compound & symmetry & case & method & remark & result \\
\hline
amorphous In-Ga-Zn oxide (In:Ga:Zn = 1:3:2) & - & O atom (bonded to 2 Ga and 1 Zn; 3.35 Å from the defect) at an O vacancy (charge 0; the missing O was bonded to 2 In and 1 Ga; nearest metals In at 1.3 Å, In at 1.8 Å, Ga at 2.9 Å, Zn at 3.3 Å and Zn at 3.5 Å) & LAK on r²SCAN geometries & such values missed their lab check; a learned potential made the glass & quadrupole coupling C_Q of ¹⁷O 4.65 MHz \\
SiH3CH3* → SiH2CH3* + H* on Si-terminated C54-TiSi2(111) with preadsorbed CH3CH(CH3)O at 4.4 nm⁻² & - & A = 1.36 nm² & optB88-vdW//rev-vdW-DF2 & the same calculation in rev-vdW-DF2 missed its lab check on clean surfaces' barriers; the surface itself rearranges; the layer rearranges into a lower form than its reference; an adsorbed state may be short-lived; the layer has a lower arrangement that the search missed; the saddle has no imaginary mode on a rigid slab; counts from the reactant's rearranged layer; the top may be too high, as its layer is in a higher form than the reactant's; the search may have missed a lower arrangement of the layer; a reactant or product has no intact minimum & activation barrier from the adsorbed reactant 1.22 eV \\
W substituting for Al at the coincidence interface of Al3Sc(111) with two sheets of graphene & - & 1 solute per 0.87 nm², 3:16 surface-cell coincidence, twist 30°, graphene strain 1.8% and 1.8% & r²SCAN+rVV10 & not checked against measurements; an idealized interface, with no sites tried inside the graphene & segregation energy from a substitutional site in bulk Al3Sc (negative if bound) (most stable site) 0.11 eV \\
wurtzite ZnO & P6_3mc & (In_Zn + N_O) complex, charge +1, spin 1/2, about C1 symmetry, nucleus: Zn with 3 O at 1.96 to 1.99 Å and 1 N at 1.98 Å, 1.98 Å from the atom with the most spin & hybrid DFT (HSE06) & the isotropic part lacks core polarization & principal ⁶⁷Zn hyperfine value (smallest in size) -11.4 MHz; principal ⁶⁷Zn hyperfine value (middle in size) -16.5 MHz; principal ⁶⁷Zn hyperfine value (largest in size) -22.0 MHz \\
gas-phase oxidative addition IrCp + CH3OH → IrH(CH3O)Cp & - & - & ωB97M-V//ωB97X-D3(BJ) & this method missed its lab check on transition metals' reaction enthalpies; strong spin-orbit coupling is left out & reaction enthalpy at 298 K -265.9 kJ/mol; Gibbs energy of reaction at 100 °C and 1 bar -194.0 kJ/mol; Gibbs energy of reaction at 200 °C and 1 bar -174.3 kJ/mol; Gibbs energy of reaction at 300 °C and 1 bar -154.8 kJ/mol; Gibbs energy of reaction at 400 °C and 1 bar -135.4 kJ/mol \\
the gas-phase oxidative addition MoCp2 + GeH4 → MoH(GeH3)Cp2 & - & - & PBE0-D3(BJ)//ωB97X-D3(BJ) & the same calculation in ωB97M-V missed its lab check on activation energies; spin-contaminated & activation enthalpy at 298 K (from separated reactants, singlet path) 24.8 kJ/mol \\
the reaction Cu(Cp)* → Cu* + (Cp)* on Al/Cu-terminated θ-CuAl2(101) & - & - & harmonic transition-state theory on r²SCAN+rVV10//rev-vdW-DF2 & the same calculation in rev-vdW-DF2 missed its lab check on barriers; the saddle has no imaginary mode on a rigid slab; the surface itself rearranges & log10 of the forward rate constant in s⁻¹ (200 °C) 8.3; log10 of the forward rate constant in s⁻¹ (300 °C) 9.1; log10 of the forward rate constant in s⁻¹ (400 °C) 9.7; log10 of the backward rate constant in s⁻¹ (300 °C, per site at unit coverages) 10.2 \\
single Si atom adsorbed on clean InAs(110) & - & - & transition-state theory on PBEsol with r²SCAN+rVV10's prefactor & the same calculation in r2SCAN+rVV10 missed its lab check on barriers; the adatom is metastable, as it's lower once it enters or rearranges the surface & rate per path of hopping in the second easiest direction (25 °C) 0.00075 s⁻¹; rate per path of hopping in the second easiest direction (100 °C) 1.4 s⁻¹; rate per path of hopping in the second easiest direction (250 °C) 7500 s⁻¹; rate per path of hopping in the second easiest direction (400 °C) 890000 s⁻¹ \\
2H-WS2 & P6_3/mmc & Hf_W center, μi = μi(pure element) for every species & hybrid DFT (HSE06) & a hybrid suits this metal reservoir poorly; not checked against measurements & formation energy with Fermi level at valence band top (charge -2) 0.24 eV \\
hydrolytic Si–N scission mediated by aqueous NH3 in a Si(NHSiH3)F2-NHSiH3 cluster representing silicon nitride & - & 3 added explicit waters, c(etchant) = 1 mol/L, along the associative path & ωB97M-V/SMD//B3LYP-D4 & this method missed its lab check & Gibbs energy of the reactant complex relative to the separated reactants (25 °C) 27.4 kJ/mol; Gibbs energy of the first transition state relative to the separated reactants (Si-O forms and H transfer, 25 °C) 37.3 kJ/mol; Gibbs energy of the first intermediate relative to the separated reactants (adduct, 25 °C) -20.3 kJ/mol; Gibbs energy of the second transition state relative to the separated reactants (H transfer, 25 °C) 8.0 kJ/mol; Gibbs energy of the second intermediate relative to the separated reactants (adduct, 25 °C) -1.7 kJ/mol; Gibbs energy of the third intermediate relative to the separated reactants (adduct, 25 °C) 16.1 kJ/mol \\
[Hf(C2H3O2)2(OH)4]²⁻ dianion in the aqueous phase & - & pentagonal bipyramidal, singlet, ligand bound by 3 carboxyl O; ligand, in any protonation state: acetate & ωB97M-V/SMD//B3LYP-D4 with 12 explicit outer waters & - & total intrinsic atomic orbital charge on the outer waters -0.71 e \\
hydroxylated monoclinic ZrO2(001), with 7.5 bridging OH per nm² & - & surface O atom (bonded to H and 2 Zr, and to Zr of the adsorbate; level with the adsorbate-free surface's top heavy atom) beside the adsorbed product of the step O-H* + Zr(NEtMe)4 → O-Zr(NEtMe)3* + HNEtMe, coverage 0.93 per nm² & r²SCAN on r²SCAN+rVV10 geometries & the product may have lower forms & Bader charge of O (ground state) -1.33 e; Bader charge of O (with the core hole, counting its charge) -0.84 e \\
F⁻-induced Ge-Ge bond breaking in GeH2(GeH3)-GeH3 (a germanium cluster model) in water & - & extra explicit H2O: 2, etchant: 1 mol/L, pathway: direct, no adduct & ωB97M-V/C-PCM//B3LYP-D4 & this method missed its lab check; no saddle was found, so a constrained structure stands in for it; in ωB97M-V/SMD it lies below a neighboring minimum, so is no barrier from that side & Gibbs energy of the first transition state relative to the separated reactants (Ge-F forms and Ge-Ge breaks, 25 °C) 118.3 kJ/mol \\
amorphous mixed oxide of indium, gallium and zinc in the atomic proportions 2:1:3 & - & O atom (neighbours Zn at 1.88 Å (which has 4 O), Zn at 1.90 Å (4 O), In at 2.15 Å (5 O); 3.49 Å from the defect) at an O vacancy holding one H (charge -1; as H on metal; the missing O was bonded to 3 In and 1 Zn; nearest metals In at 2.0 Å, Zn at 2.4 Å, In at 2.4 Å, In at 2.5 Å and Zn at 2.9 Å) & LAK on r²SCAN geometries & such values missed their lab check; a learned potential made the glass; metals trap two of the electrons, and in HSE06 such forms are almost never as stable as charge +1; includes a lasting rearrangement of the glass & quadrupole coupling C_Q of ¹⁷O 3.79 MHz; field-gradient asymmetry η 0.67 \\
Si vacancy containing added H near the interface of HfO2 with the (001) face of Si & - & 3.1 Å deep in Si, interface 1, top HfO2/Si(001) interface & DFT (r2SCAN) & one site in one model; the passivant doesn't stay bonded at the defect; includes a wider rearrangement of the stack; the defect moves or rebonds away from this site; its depth differs with its charge; the same calculation in HSE06 missed its lab check & transition level above valence band of Si (+2/+1) 0.49 eV; transition level above valence band of Si (+2/0) 0.40 eV; transition level above valence band of Si (+1/-1) 0.42 eV \\
Ti & P63/mmc & free-standing 0.47 nm diameter [2-1-10] nanowire, 3 atoms per repeat & PBEsol on rescaled r²SCAN geometries & - & largest atomic magnetic moment 0.47 μB; lowest atomic magnetic moment (negative if opposed to the largest) 0.42 μB; net sum of the atomic magnetic moments (per 3-atom cell) 1.35 μB \\
cubic IrAl & Pm-3m & Rh diffusion by exchange with a vacancy, on the Ir sublattice, in a pair with one Ir vacancy & optB86b-vdW on r²SCAN geometries & not checked against measurements & solute-vacancy binding energy (positive if they attract) 0.00 eV \\
amorphous mixed oxide of indium, gallium and zinc in the atomic proportions 3:1:1 & - & O vacancy holding one H (charge 0; as H on metal; the missing O was bonded to 2 In and 2 Zn; nearest metals Zn at 1.8 Å, In at 2.1 Å, Zn at 2.5 Å, In at 2.5 Å and Zn at 3.7 Å) & DFT (r2SCAN) & not checked against measurements; a learned potential made the glass; it may ionize in a larger cell; this form is never the stable one in HSE06 & standard deviation of the whole ESR pattern from In, Ga and H hyperfine splittings 146.5 mT; standard deviation of the whole ESR pattern from In, Ga and H hyperfine splittings (without the nucleus that adds most) 26.5 mT; participation ratio of the spin (as a share of a cell of about 170 atoms) 0.025 \\
zinc blende AlN with Mg on 18.8% of the cation sites and compensating vacancies on 6.25% of the N sites & - & stress-free, one quasi-random Al39Mg9N45 cell & DFT (LDA) & not checked against measurements & lattice constant a 4.426 Å \\
H2O2 adsorbed on the Co(0001) surface & - & - & optB88-vdW//rev-vdW-DF2 & the same calculation in rev-vdW-DF2 missed its lab check; some starts fell apart, so it may be short-lived & adsorption energy (negative if bound) -0.60 eV; formation energy (against H2O(g) and H2(g)) 2.80 eV \\
cubic La2O3 & Ia-3 & S on O's site & DD-RSH-CAM & - & zero phonon line (hole capture at charge -1) 5.43 eV; relaxation energy (hole capture at charge -1) 0.91 eV; mean phonon energy (hole capture at charge -1) 48 meV; lower bound on the Huang Rhys factor (hole capture at charge -1) 18.9; classical barrier to nonradiative capture (hole capture at charge -1) 5.63 eV; emission peak if radiative (hole capture at charge -1) 4.52 eV \\
a-InGaZnO4 functionalized with OH at 6.9 groups/nm² & - & surface O atom (bonded to H and In, and to Al of the adsorbate; 0.7 Å above the adsorbate-free surface's top heavy atom) beside the adsorbed product of the step O-H* + O-AlMeCl* → (O)2AlCl* + CH4 (earlier: AlMe2Cl monomer binds at O-H and loses Me as CH4), θ = 0.86 nm⁻² & r²SCAN+rVV10 & one small patch, and a learned potential made the glass; the surface is metastable, as it has a lower form; the product may have lower forms & bond length O-H 0.96 Å; bond length O-In 2.24 Å; bond length O-Al (to the adsorbate) 1.76 Å \\
the reaction SiBr3* → SiBr2* + Br* on Mo/Si-terminated tetragonal MoSi2(110) & - & - & r²SCAN+rVV10//rev-vdW-DF2 & not checked against measurements & reaction energy (each species adsorbed separately) -0.38 eV \\
germanium-doped cubic BN (space group F-43m), 6.25% B-site substitution, 5.3×10²¹ cm⁻³ & - & neutral dopants in a periodic supercell, undoped r2SCAN lattice parameters, without SOC & LAK on r²SCAN geometries & not checked against measurements; the Fermi level is uncertain & Fermi level above the conduction band edge 1.133 eV \\